{"compound": "amorphous In-Ga-Zn-O (In:Ga:Zn = 4:1:1)", "system": "O atom (bonded to 3 In and 1 Ga; 2.27 Å from the defect) at an O vacancy (charge +2; the missing O was bonded to 2 In and 1 Ga; nearest metals In at 2.0 Å, Ga at 2.1 Å, In at 2.7 Å, Zn at 3.1 Å and Ga at 3.1 Å)", "method": "LAK on r²SCAN geometries", "remark": "such values missed their lab check; a learned potential made the glass", "oxygen-17 quadrupolar coupling C_Q [MHz]": 2.74}
{"compound": "Al3Zr (zirconium trialuminide)", "space_group": "#139", "system": "freestanding 0.83 nm thick membrane with (101) surface orientation, made, D0_23 structure, 17-layer slab, both surfaces Al-terminated, cut plane 0.49 Å above the next Al layer, T = 300 K, current along [010]", "method": "PBEsol on rescaled r²SCAN geometries", "remark": "not checked against measurements", "ballistic conductance per unit width [G₀/nm]": 4.19, "ballistic conductance per unit area [×10¹⁵ S/m²]": 0.393, "Sharvin conductance per unit area relative to the bulk value": 0.891, "conductivity ratio σ/σ_bulk assuming equal, constant relaxation times": 0.413}
{"compound": "zinc-blende indium arsenide", "space_group": "#216", "system": "chromium substituting for indium (CrIn), charge state +1, 2 unpaired electrons", "method": "r²SCAN + T-matrix", "remark": "not checked against measurements; the defect's scattering is probably a little low; a charged defect's resonance can depend on the cell's size; leaves out scattering by the defect's spin or reorientation; the host's gap nearly or wholly closes in this functional", "lowest resonant phonon-scattering frequency, sharp or broad, from the scattering phase shifts [THz]": 2.3}
{"compound": "V_Si near the interface of HfO2/SiO2 on Si(110)", "system": "4-fold Si-coordinated site in Si, 6.5 Å away from interface 1, where the upper Si(110) face meets SiO2", "method": "TASK", "remark": "one site in one model; shallow levels aren't counted; a nearby site is lower; a lower state of another sort isn't counted; a broken-symmetry spin state", "energetically favored charge state with E_F at the VBM of silicon [e]": 0.00, "stable charge q with the Fermi energy at the bottom of the Si conduction band [e]": -2}
{"compound": "3C-SiC", "space_group": "F-43m", "system": "Mg on Si's site, net spin 2 μB at charge 0 and 1 μB at charge -1", "method": "r2SCAN", "remark": "other motions may carry the capture; the carrier moves to other atoms on the way, and a lower barrier may exist; such barriers missed their lab check, and real ones can be far lower", "activation barrier for capture of an electron at charge 0, Marcus model [eV]": 1.18}
{"compound": "Si0.5Ge0.5(100)-(2×1), with one Cl on each dimer atom", "system": "one impact of a neutral 25 eV Ne atom, incident along the normal, aimed at a point 0.1 Å from the highest Si atom, on a line that passes 0.64 Å from Cl 1.9 Å above the top and 0.10 Å from Si at the top, slab at 0 K", "method": "PBEsol on r²SCAN geometries", "remark": "not checked against measurements; one trajectory, not a mean", "net energy change of the relaxed slab plus any departed species at rest, relative to the pristine slab and the free projectile [eV]": 3.68}
{"compound": "bare GaAs(110)", "system": "surface Ga atom (bonded to 3 As, and to P of the adsorbate; 0.5 Å below the adsorbate-free surface's top heavy atom) beside intact adsorbed PH3, coverage 0.74 per nm²", "method": "HSE06 ΔSCF on r²SCAN+rVV10 geometries", "remark": "its lab check passed, but had no case like this", "E_B(Ga 2p3/2) − E_B(substrate Ga 2p3/2) [eV]": 0.11}
{"compound": "freestanding Hf0.5Zr0.5O2 membrane with (101) faces and 4 cation layers, derived from the polar oIII polymorph (Pca2_1)", "system": "polar c axis, layer-by-layer Hf/Zr ordering, OH⁻ and H⁺ adsorbed on the positive and negative faces respectively, each at 1 per 37 Å²", "method": "r²SCAN+rVV10", "remark": "not checked against measurements", "projection of the mid-slab polar displacement onto its bulk direction, normalized by the bulk magnitude [%]": 131, "polar displacement Δz (cation minus anion) in the central layers of the slab, toward the positive surface [Å]": 0.280}
{"compound": "pristine Pt(111) surface", "system": "reaction SiHMe3 → SiMe3* + H* (dissociative adsorption), slab model with a 1.07 nm² lateral cell", "method": "r²SCAN+rVV10", "remark": "not checked against measurements; its electronic state is in doubt", "energy of the product relative to the separated reactants [eV]": -2.29, "reaction energy at the most stable site found, from separated reactants to product [eV]": -2.39}
{"compound": "SiH3Cl* dissociation into SiH2Cl* and H* on Si-terminated TaSi2(10-12) with 9.2 preadsorbed Cl atoms per nm²", "system": "slab area 1.53 × 10⁻¹⁴ cm² per cell", "method": "harmonic transition-state theory on RPBE//rev-vdW-DF2", "remark": "the layer has a lower arrangement that the search missed; the barrier may be too high, as the path starts above the reactants' lowest state; the surface itself rearranges; counts from the reactant's rearranged layer; the top may be too high, as its layer is in a higher form than the reactant's; may include a further rebuilding of the surface; the layer is metastable", "base-10 logarithm of the reaction probability per incident gas molecule at 300 °C, if not blocked by the layer": -26.9}
{"compound": "amorphous Ga2O3", "system": "H atom (neighbours Ga at 1.67 Å (which has 4 O), Ga at 1.72 Å (4 O); nearest O at 2.45 and 2.56 Å) at an O vacancy holding one H (charge +1; as H on metal; the missing O was bonded to 3 Ga; nearest metals Ga at 1.7 Å, Ga at 2.1 Å, Ga at 2.3 Å, Ga at 3.3 Å and Ga at 3.3 Å)", "method": "HSE06 on r²SCAN geometries", "remark": "such values missed their lab check, which had only other elements; a learned potential made the glass", "²H C_Q [MHz]": 0.087, "EFG tensor asymmetry": 0.22}
{"compound": "Si (silicon)", "space_group": "#227", "system": "La on an interstitial site at the Shockley partial with a 90° angle between Burgers vector and dislocation line, Burgers vector 1/6⟨112⟩, line along ⟨110⟩, glide plane (111), core structure: glide set, with the single-period reconstruction, one defect per 15.4 Å of line", "method": "r2SCAN", "La nearest-neighbour distance at the dislocation core (q = +1) [Å]": 2.76, "Löwdin Q(La), core site, charge state +1 [e]": 0.11, "distance of the lowest-energy site from the dislocation core centre, charge state +1 [Å]": 3.3, "excess Voronoi volume, in the undecorated dislocation core, of the lowest-energy site for defect charge +1 [%]": 1.2}
{"compound": "amorphous In-Ga-Zn oxide (In:Ga:Zn = 1:2:1)", "system": "H atom (neighbours Ga at 1.62 Å (which has 3 O), Zn at 1.90 Å (4 O); nearest O at 2.62 and 2.65 Å) at an O vacancy holding two H (charge +2; as one H on metal and a hydroxyl; the missing O was bonded to 2 Ga and 1 Zn; nearest metals Ga at 1.7 Å, Zn at 2.1 Å, Ga at 2.9 Å, Ga at 3.1 Å and Zn at 3.3 Å)", "method": "LAK on r²SCAN geometries", "remark": "such values missed their lab check, which had only other elements; a learned potential made the glass; includes a lasting rearrangement of the glass", "²H C_Q [MHz]": 0.079, "EFG tensor asymmetry": 0.11}
{"compound": "hydroxylated m-HfO2(-111) with terminal and bridging OH coverages of 2.3 and 2.3 nm⁻²", "system": "surface Hf atom (bonded to 6 O, and to N of the adsorbate; 1.8 Å below the adsorbate-free surface's top heavy atom) beside the adsorbed product of the step O-Zr(C5H5)(NMe2)2* + H2O → O-Zr(C5H5)(NMe2)(OH)* + HNMe2 (earlier: ZrCp(NMe2)3 binds at O-H and loses NMe2 as HNMe2), adsorption density 0.76 nm⁻²", "method": "PBEsol ΔSCF on r²SCAN+rVV10 geometries", "remark": "its lab check passed, but had no case like this; the product may have lower forms; less sure for a transition metal in a compound", "E_B(Hf 4f7/2) − E_B(substrate Hf 4f7/2) [eV]": 0.01}
{"compound": "reaction 3 Cu(P(CH3)3)Cp(g) + 3/2 [Al(CH3)2Cl]2(g) → Cu3Al(s) + Al(CH3)2Cp(g) + AlCl3(g) + 2 CpH(g) + 3 P(CH3)3(g) + 2 C2H4(g) + H2(g)", "method": "RPBE//rev-vdW-DF2", "remark": "this method missed its lab check, putting depositions too far uphill", "ΔE_el for the reaction [eV]": 2.07, "reaction free energy at 200 °C with each gas at 1 bar [eV]": -1.67, "reaction free energy at 300 °C with each gas at 1 bar [eV]": -2.35, "reaction free energy at 400 °C with each gas at 1 bar [eV]": -3.02}
{"compound": "tungsten (110) after deposition of 7.1 Cl per nm² onto the bare surface", "system": "one impact of a neutral 25 eV Ar atom, incident along the normal, aimed at a point 0.1 Å from the highest atom, which is Cl, on a line that passes 0.08 Å from Cl 1.9 Å above the top and 1.30 Å from W 0.1 Å below the top, slab at 0 K, depths below the host's highest atom, negative above it", "method": "r²SCAN molecular dynamics", "remark": "one trajectory, not a mean", "ΔE_pot at 233.1 fs [eV]": 9.12, "ΔE_pot at 440.7 fs [eV]": 8.80}
{"compound": "gaseous Cu(dmap)I", "system": "dmap: 1-dimethylamino-2-propoxide", "method": "ωB97X-D3(BJ)", "electric dipole magnitude [D]": 6.68}
{"compound": "the reaction CH2NH2* → CH2* + NH2* on Al/Ru-terminated RuAl(110)", "method": "rev-vdW-DF2", "remark": "this method missed its lab check; further bonds break past the saddle", "activation barrier relative to the adsorbed reactant [eV]": 0.94}
{"compound": "InAlP2 (P-4m2) with Ge on 12.5% of the In sites (1.4×10²¹ cm⁻³)", "system": "ordered alloy, periodic array of neutral dopants, at the undoped r2SCAN lattice, no spin-orbit coupling", "method": "LAK on r²SCAN geometries", "remark": "not checked against measurements", "theoretical mean energy of the majority-spin in-gap impurity band above the valence band maximum [eV]": 1.87, "theoretical onset of the in-gap majority-spin impurity band (VBM set to zero) [eV]": 1.51, "theoretical in-gap impurity band (IB) upper edge for majority spin (VBM = 0) [eV]": 2.02, "degree of filling of the spin-majority impurity band in the forbidden gap [%]": 97, "fraction of the majority-spin in-gap impurity band localized on Ge [%]": 28, "contribution from the neighbours of Ge to the impurity band in the band gap (majority spin) [%]": 44}
{"compound": "Σ5 (210)[001] symmetric tilt coincidence-site-lattice boundary in CsCl-type NiAl with W occupying the Al site", "system": "solute on the Al site 3.5 Å away from the interface plane, boundary area of 0.73 nm² per solute atom", "method": "r2SCAN", "remark": "not checked against measurements", "E_seg vs. substitutional solute in bulk NiAl (E_seg < 0: segregation favored) [eV]": 0.00}
{"compound": "vitreous MgSiO3", "system": "reaction Mg-O + H2 → Mg-H + H-O of one molecule with one Mg-O bond, encounter complex at a typical 1.99 Å bond, attacked Mg 5-fold coordinated by O, leaving O bound to 1 Si and 2 Mg at 121° and 145° to the bond", "method": "r²SCAN+rVV10", "remark": "a learned potential made the glass", "attacked-Mg Bader charge [e]": 1.71, "q_Bader(leaving O) [e]": -1.63, "Bader charge of the molecule's attacking hydrogen [e]": -0.04, "QTAIM charge of the transferred H atom [e]": 0.02}
{"compound": "V_Si near the Si3N4/Si(001) interface", "system": "3.8 Å into the Si from interface 1, at a site bonded to 4 Si", "method": "HISS", "remark": "one site in one model; the defect moves or rebonds away from this site; includes a wider rearrangement of the stack; its rebonding leaves an atom further out short of a bond; not converged with the cell's size; the same calculation in HSE06 missed its lab check", "-1/-2 trap level above the silicon valence band edge [eV]": 1.31}
{"compound": "arsenic on the gallium site near the HfO2/GaAs(110) interface", "system": "GaAs side of interface 2 (lower (110) face, against HfO2), 1.1 Å deep, coordinated by 3 As + 1 O", "method": "HISS", "remark": "one site in one model; includes a wider rearrangement of the stack; not converged with the cell's size; the same calculation in HSE06 missed its lab check", "effective correlation energy U_eff at charge state 0 [eV]": 1.49}
{"compound": "hydroxylated (0001) slab of wurtzite ZnO (bridging OH: 5.6 nm⁻²)", "system": "C atom (in C2H5; bonded to 2 H and C, and to Zn of the surface) of reacted GaEt3 (split into C4H10Ga (on O) and C2H5 (on Zn)), adsorption density 0.92 nm⁻²", "method": "PBEsol ΔSCF on r²SCAN+rVV10 geometries", "remark": "not checked against measurements; the slab has an unscreened polarization field; other products may be lower", "C 1s BE shift from C bonded to 2 H, C and Ga in gaseous GaEt3 [eV]": -3.16}